When the gas-phase dissociative ionization e⁻ + TaF(NH2) → Ta(NH2)⁺ + F + 2 e⁻ is calculated with CCSD(T)//ωB97X-D3(BJ) (remark: not checked against measurements; a ground state's spin is unsure), the thermodynamic energy threshold E_thr at 0 K is 13.52 eV.
When polar orthorhombic (Pca21) Hf₀.₅Zr₀.₅O₂ with La on 6.25% of the cation sites and F on 3.12% of the anion sites (0 GPa, one Hf₁₅Zr₁₅La₂O₆₂F₂ quasirandom supercell, spatially uniform +P to −P switching, cross-plane oxygen motion through Pbcm) is calculated with DFT-LDA (remark: not checked against measurements), the polarisation switching barrier is 148.7 meV per formula unit, the energy of the switched state referenced to the as-built state, dopants staying on the same sites is 7.0 meV per formula unit and the ferroelectric polarization P_s along c, half of the total reversal 2P_s is 66.6 μC/cm².
We ran r2SCAN ΔSCF on r2SCAN+rVV10 geometries on a surface Ti atom (bonded to 5 N, and to O of the adsorbate; 0.1 Å below the adsorbate-free surface's top heavy atom) beside intact adsorbed SiMe3(OMe) on clean TiN(100) slab (0.86 nm⁻² coverage) (remark: its lab check passed, but had no case like this) and found that its ΔBE(Ti 2p3/2) vs. the substrate peak is 0.18 eV, its ΔBE_initial(Ti 2p3/2) vs. substrate peak is 0.30 eV and its Ti 2p3/2 XPS shift due to final-state effects, measured from the substrate's own peak is -0.12 eV.
When the third transition state in the aqueous cleavage of the Si-N bond of Si(OH)3-NH2 (a cluster model of silicon nitride) by OH⁻ (3 further explicit waters, etchant at 1 mol/L, associative path; at this point: H transfer) is calculated with ωB97M-V/SMD//B3LYP-D4, the WBI(Si–N_leaving) is 0.36, the partial charge on the central Si from IAO population analysis is 1.83 e and the net atomic charge of the leaving N from IAO population analysis is -0.76 e.
When COOH(ads) → CO(ads) + OH(ads) on Mo(111) is calculated with RPBE//rev-vdW-DF2, the reaction barrier measured from the adsorbed reactant is 0.16 eV.
We ran r2SCAN+rVV10 on the removal of one surface atom as GeCl4(g) on initially bare Si0.5Ge0.5(100), with buckled dimers (p(2×2)), after adsorbing 4.9 HCl per nm² (cell area 1.23 nm²) (remark: not checked against measurements; a rebuilt layer, which a real surface needn't reach; an upper bound; one random arrangement of the alloy) and found that its ΔE_rem (minimum over sites found, any ligands supplied by the surface) is 4.64 eV.
We ran hybrid DFT (HSE06) on CdI2-type nickel ditelluride (r2SCAN-relaxed structure) (remark: without dispersion, so weakly bound layers or chains may lie too far apart) and found that its ballistic conductance per unit area across the (0001) plane is 0.471 ×10¹⁵ S/m², its ballistic conductance per unit area across the (101̄0) plane is 0.463 ×10¹⁵ S/m², its ballistic conductance per unit area across the (112̄0) plane is 0.475 ×10¹⁵ S/m² and its ballistic conductance per unit area across the (101̄1) plane is 0.458 ×10¹⁵ S/m².
When iron diffusion along the Σ5 (210)[001] symmetric tilt grain boundary in fcc copper is calculated with RPBE (remark: the same calculation in r2SCAN missed its lab check; may depend on the cell's width), the vacancy-mediated migration barrier of substitutional Fe on Cu sites along [001], as an Fe–vacancy pair is 0.36 eV, the vacancy-mediated migration barrier of substitutional Fe on Cu sites along [12̄0], as an Fe–vacancy pair is 0.37 eV and the diffusion barrier of the Fe interstitial or interstitialcy along [12̄0] is 0.86 eV.
We ran hybrid DFT (HSE06) on a Si dangling bond with two Si back bonds and one O back bond near the Si(001)/Al₂O₃ interface after H addition (bottom interface Si(001)/Al₂O₃, no. 2, 0.6 Å on the Si side) (remark: one site in one model; shallow levels aren't counted; a lower structure may be missing) and found that its Fermi-level-independent charge state within the band gap of Si is 0.00 e.
When a perovskite-type SrTiO₃/BaZrO₃ superlattice with (111) interfaces (alternating 3 and 1 cation planes, zero stress) is calculated with HSE06 on r2SCAN+rVV10 geometries (remark: not checked against measurements), the excess energy over a mechanical mixture of 0.75 perovskite SrTiO₃ and 0.25 perovskite BaZrO₃ is 122.6 meV per formula unit.
When the reaction Ru(Me-amd)(CO)2* → Ru(CO)2* + Me-amd* on Ru(10-11) (Me-amd: N,N'-dimethylacetamidinate) is calculated with harmonic transition-state theory on rev-vdW-DF2 (remark: this method missed its lab check on barriers), the 200 °C forward rate constant, log10(k/s⁻¹) is 7.3, the 300 °C forward rate constant, log10(k/s⁻¹) is 8.3, the 400 °C forward rate constant, log10(k/s⁻¹) is 9.0 and the base-10 logarithm of the per-site reverse rate constant in s⁻¹ at 300 °C and unit coverages is 4.2.
When nitrogen incorporated on the oxygen sublattice complexed with a hydrogen interstitial defect in monoclinic zirconium(IV) oxide (P2₁/c) (charge -1, spin 1/2, on the O site with 3 Zr at a mean 2.09 Å, about C1 symmetry, nucleus: H with 1 N at 1.03 Å and 2 Zr at 2.41 to 2.49 Å, part of the defect, 2.41 Å from the atom with the most spin) is calculated with DD-PBE0 on HSE06 geometries (remark: this charge is never the stable one), the ¹H Fermi contact coupling is 6.14 MHz, the T(¹H) (A∥ = A_iso + 2T) is 2.05 MHz and the net spin within the atom's Voronoi cell is 0.012 electrons.
When SiClCH₃ dissociation into SiCH₃ and Cl on NiSi(111) is calculated with non-spin-polarized r2SCAN+rVV10//rev-vdW-DF2 in VASP (remark: the same calculation in rev-vdW-DF2 missed its lab check; these minima needn't be the lowest), the forward barrier height from the neighboring reactant-side minimum to the saddle point is 0.002 eV and the barrier of the reverse reaction from the nearest minimum on the product side of the transition state is 0.998 eV.
When C11b PdTi₂ (r2SCAN-relaxed structure) is calculated with DFT (PBEsol), the a-axis ρ₀λ figure of merit in the constant-mean-free-path approximation is 10.3 ×10⁻¹⁶ Ω m², the ρλ along the c axis at constant λ is 13.3 ×10⁻¹⁶ Ω m² and the resistivity × mean free path (constant MFP, based on direction-averaged conductivity) is 11.2 ×10⁻¹⁶ Ω m².
We ran HSE06 (relaxed in HSE06) on F at an interstitial site in amorphous In-Ga-Zn oxide (In:Ga:Zn = 3:1:1 at. ratio) (fluoride bridging three In atoms when the charge is -1, In–F bonds 2.20 Å, 2.32 Å and 2.52 Å long, E_F at the conduction band bottom, F chemical potential taken from ½F₂) (remark: a learned potential made the glass; not checked against measurements; one site in one model) and found that its defect formation energy E^f[X^q] for q = -1 is -2.74 eV.
When H₂ on Si-terminated h-MoSi₂(101̄1) is calculated with rev-vdW-DF2, the H–H bond distance in the adsorbate is 0.75 Å.
When gaseous ClO2F (name: fluorodioxochlorine) is calculated with binary-encounter-Bethe (BEB) theory on Hartree-Fock orbitals with an ωB97M-V threshold (remark: not checked against measurements), the 15 eV total electron ionisation (EI) cross-section is 0.0958 Å², the 20 eV total electron ionisation (EI) cross-section is 0.732 Å², the 30 eV total electron ionisation (EI) cross-section is 2.42 Å², the 50 eV total electron ionisation (EI) cross-section is 4.42 Å², the 70 eV total electron ionisation (EI) cross-section is 5.29 Å² and the 100 eV total electron ionisation (EI) cross-section is 5.67 Å².
When P on O's site in alpha-quartz SiO2 (P3221) (charge 0, spin 1/2, about C1 symmetry) is calculated with r2SCAN on HSE06 geometries, the total oxygen spin population is 0.18 electrons, the total phosphorus spin population is 0.78 electrons and the total silicon spin population is 0.04 electrons.
We ran LAK ΔSCF on r2SCAN geometries on an O atom (bonded to 2 Hf at 1.88 to 2.03 Å with an angle of 114°; 3.6 Å into the amorphous HfO2 from the electrode's outer plane) in a stack of a-HfO₂ between tungsten (110) contacts (remark: atoms' shifts narrowly missed their lab check; one small model of the interface; the stack has a lower, rebuilt form; the shift's zero is unsure by a few tenths of an eV) and found that its O 1s core-electron binding energy shift (ΔCEBE), zeroed at the mean for amorphous HfO₂ lying 3 to 5.5 Å from the metal is -0.21 eV.
We ran hybrid DFT (HSE06) on a boron interstitial defect in diamond cubic elemental silicon (Fd3̄m) (spin state with total moment 0 μB for defect charge +1 and 1 μB for defect charge 0) (remark: one charge is never the lowest (negative U)) and found that its configuration coordinate displacement ΔQ for the +1/0 transition is 4.78 amu^½ Å and its max. atomic displacement, +1/0 is 0.57 Å.
When the reactant complex of the gas-phase reaction Al(CH3CH(CH3)O)(CH3)2 + Si(NH2)4 → Al(CH3CH(CH3)O)(CH3)(NH2) + Si(CH3)(NH2)3 (singlet; second reactant: a molecular model of an amino group; surface modeled: silicon nitride) is calculated with ωB97X-D3(BJ), the r(Si–C) for the bond made in the reaction is 3.71 Å and the Si-C MBO (bond formed on reaction) is 0.00.
We ran DFT (r2SCAN) on an O atom (bonded to 3 In; 3.30 Å from the defect) at interstitial H (charge +1; as a hydroxyl; nearest metals Ga at 2.4 Å, Ga at 2.7 Å, In at 2.8 Å, Ga at 3.1 Å and Ga at 3.4 Å) in amorphous phase of In-Ga-Zn-O with 3:2:1 cation stoichiometry (remark: such values missed their lab check; a learned potential made the glass) and found that its oxygen-17 quadrupolar coupling C_Q is 4.20 MHz and its EFG tensor asymmetry is 0.56.
We ran rev-vdW-DF2 on the reaction SiICH2CHCH2* → SiCH2CHCH2* + I* on Si-terminated PtSi(011) (axes b < a < c) (remark: not checked against measurements) and found that its reaction energy with each species adsorbed separately is -0.23 eV.
When W at the coincidence interface of Mo(110) with N-terminated WC-type TaN(0001) (one solute atom per 1.05 nm², matched at 15:14 surface cells, rotated by 0.4°, TaN strained by 1.4% and -0.7%) is calculated with DFT (PBEsol) (remark: not checked against measurements; an idealized interface, with no sites tried inside the TaN), the minimum segregation energy over all sites, relative to a substitutional site in bulk Mo (negative if bound) is -0.01 eV.